Simulation summary

trigonal WTaAgO6 (P-31c)
functional: r2SCAN meta-GGA
principal component of the electric field gradient at the tungsten site: 1.20 ×10²¹ V/m²
W quadrupolar asymmetry parameter ηQ: 0.00
principal component of the electric field gradient at the oxygen site: 2.02 ×10²¹ V/m²
O quadrupolar asymmetry parameter ηQ: 0.22
magnitude of CQ(O): 1.25 MHz
highest-frequency O NQR line: 0.371 MHz

tetragonal ZnIr2Ge (P4/mmm)
functional: r2SCAN meta-GGA
principal component of the electric field gradient at the zinc site: -2.50 ×10²¹ V/m²
Zn quadrupolar asymmetry parameter ηQ: 0.00
magnitude of CQ(Zn): 7.39 MHz
highest-frequency Zn NQR line: 2.22 MHz
principal component of the electric field gradient at the germanium site: 0.68 ×10²¹ V/m²
Ge quadrupolar asymmetry parameter ηQ: 0.00

hexagonal Bi2MnZr3Sc3 (P-62m)
functional: r2SCAN meta-GGA
principal component of the electric field gradient at the bismuth site: 6.32 ×10²¹ V/m²
Bi quadrupolar asymmetry parameter ηQ: 0.36
magnitude of CQ(Bi): 64.5 MHz
highest-frequency Bi NQR line: 10.6 MHz

monoclinic Ga2ZnAg8 (C2/m)
functional: r2SCAN meta-GGA
principal component of the electric field gradient at the zinc site: -0.54 ×10²¹ V/m²
Zn quadrupolar asymmetry parameter ηQ: 1
magnitude of CQ(Zn): 1.60 MHz
highest-frequency Zn NQR line: 0.424 MHz
principal component of the electric field gradient at the gallium site: -2.24 ×10²¹ V/m²
Ga quadrupolar asymmetry parameter ηQ: 0.17

monoclinic CH10Cl3MnNO2 (P21/c)
functional: r2SCAN+U+rVV10
principal component of the electric field gradient at the nitrogen site: 1.72 ×10²¹ V/m²
N quadrupolar asymmetry parameter ηQ: 0.19
magnitude of CQ(N): 0.850 MHz
highest-frequency N NQR line: 0.678 MHz
principal component of the electric field gradient at the manganese site: 1.24 ×10²¹ V/m²
Mn quadrupolar asymmetry parameter ηQ: 0.53

orthorhombic InRhCa (Pnma)
functional: r2SCAN meta-GGA
principal component of the electric field gradient at the indium site: -6.37 ×10²¹ V/m²
In quadrupolar asymmetry parameter ηQ: 0.31
magnitude of CQ(In): 119 MHz
highest-frequency In NQR line: 19.7 MHz

Sc3TiC2Se2 (P3m1)
functional: r2SCAN meta-GGA
principal component of the electric field gradient at the titanium site: 0.00 ×10²¹ V/m²

monoclinic C5H6ClN3O (P21/c)
functional: r2SCAN+rVV10
principal component of the electric field gradient at the oxygen site: 16.7 ×10²¹ V/m²
O quadrupolar asymmetry parameter ηQ: 0.58
magnitude of CQ(O): 10.3 MHz
highest-frequency O NQR line: 2.93 MHz
principal component of the electric field gradient at the chlorine site: 33.5 ×10²¹ V/m²
Cl quadrupolar asymmetry parameter ηQ: 0.13